rev-vdW-DF2 predicts that Al(C2H5)(acac) adsorbed on Al/Ir-terminated IrAl(110) (acac: acetylacetonate) has a maximum Al-O bond length within the adsorbate of 1.88 Å and a maximum C-O bond length within the adsorbate of 1.46 Å.

HSE06 on r2SCAN geometries predicts that cubic SiC (3C, F-43m) with 3.12% of the carbon atoms replaced by phosphorus (1.5×10²¹ cm⁻³) (periodically doped with neutral impurities, r2SCAN cell parameters from before doping, excluding SOC) (remark: not checked against measurements) has a Fermi level position with respect to the conduction band edge (EF − Ec) of 0.625 eV.

RPBE//rev-vdW-DF2 predicts that *NbBr5 → *NbBr4 + *Br on NbSi2(10-12) (Si-terminated) (remark: it probably has a faster way to split) has an activation energy from the adsorbed reactant of 0.12 eV and an apparent activation energy relative to the gas-phase reactant of -0.96 eV.

r2SCAN on r2SCAN+rVV10 geometries gives a Cl atom (bonded to Si of the surface) of reacted Cl2 (split into CH3Cl (with CH3 from the slab, with no bond to the surface) and Cl (on Si)) on amorphous SiO2 with 4.1 Si-CH3 per nm² (coverage 0.69 per nm²) (remark: one small patch, and a learned potential made the glass; other products may be lower) an atoms-in-molecules (AIM) charge on Cl in the ground state of -0.75 e, a Bader atomic charge q(Cl) in the core-hole final state, hole charge counted of 0.06 e and an extra electrons in the adsorbate's Bader volumes with the core hole relative to the ground state (overestimate of charge transfer) of 0.18.

PBEsol on r2SCAN+rVV10 geometries predicts that Pmn21-HfO2 (polar orthorhombic) as a freestanding (101) slab 4 cation layers thick (indices referred to a 3.4 × 5.1 × 3.8 Å cell, clean surfaces, faces labeled by the as-cut polarization) (remark: not checked against measurements; the film left that phase as it relaxed, and what it became depends on the search) has a surface excess energy per unit area relative to the parent crystal, averaged over both sides of 1.385 J m-2, a total energy relative to the bulk m-phase (P21/c) of 680.0 meV per cation and a vacuum level offset ΔE_vac (positive polar face minus negative polar face) of 0.00 eV.

RPBE on rescaled rev-vdW-DF2 geometries predicts that the atomic H adsorbate on the Si-terminated NiSi2 (111) facet (2.0 hydrogen atoms per square nanometre, energetically most favourable site) (remark: the same calculation in rev-vdW-DF2 missed its lab check on pure metals) has an Ead of H with μ_H = ½ E(H2) (gas-phase molecule, Ead < 0 exothermic) of -0.22 eV.

r2SCAN+rVV10 gives polar orthorhombic (Pca21) HfO2 with Ce on 12.5% of the cation sites ((111) film at 0% biaxial strain, one quasi-random Hf28Ce4O64 cell, single domain, axis 1 the long one and 3 along the polarization as counted from fluorite) (remark: not checked against measurements) an elastic tensor component C11 of 374 GPa, an elastic tensor component C22 of 398 GPa, an elastic tensor component C33 of 390 GPa, an elastic tensor component C23 of 139 GPa, an elastic tensor component C13 of 121 GPa and an elastic tensor component C12 of 152 GPa.

a collision-limit estimate on CCSD(T)//PBE0-D3(BJ) predicts that the gas-phase reaction Zr(OMe)3(OEt) → Zr(OMe)3 + OEt (remark: not checked against measurements) has a log10 of an upper bound on the high-pressure rate constant in s⁻¹ at 200 °C of -32.5, a log10 of an upper bound on the high-pressure rate constant in s⁻¹ at 300 °C of -23.2 and a log10 of an upper bound on the high-pressure rate constant in s⁻¹ at 400 °C of -16.7.

DD-r2SCAN gives substitutional Zn on the La site (Zn_La) in A-lanthanum sesquioxide (total magnetization (μB): 0 for q = -1, 1 for q = -2) (remark: one charge is never the lowest (negative U); one vibration describes it poorly; from an extrapolated curve; such barriers missed their lab check, and real ones can be far lower) a ΔEb for electron capture, q = -1 (classical, from potential energy curves along the configuration coordinate) of 0.14 eV and a Marcus-theory energy barrier to electron capture, initial charge -1 of 0.13 eV.

r2SCAN+rVV10 gives antipolar o-HfO2 (Pbca) with 12.5% B cation substitution compensated by 3.12% vacancies on the O sublattice (zero stress, one Hf28B4O62 special quasirandom structure (SQS)) a volume per cation site of 32.84 Å³.

optB88-vdW//r2SCAN+rVV10 predicts that the reaction AlEt3 → AlEt2* + Et* (AlEt3 = triethylaluminium) at a full inhibitor layer of butanethiol (bound by BuSH → C4H9S* + ½ H2; 5.9 per nm²), less one molecule per cell, on clean Mo(110) surface (A = 1.54 nm² per cell) (remark: not checked against measurements; the inhibitors move aside, over an unknown barrier) has an E(adsorbed products) − E(separated reactants) of 0.76 eV.

DD-PBE0 gives the molecular O2 interstitial defect in a-In2O3 (mean over sites next to voids) (remark: a learned potential made the glass; not checked against measurements, and a related check on crystals missed) an E_CBM - E(2−/0) of 0.53 eV, an E_CBM - E(1−/0) of 0.64 eV and an E_CBM - E(2−/1−) of 0.42 eV.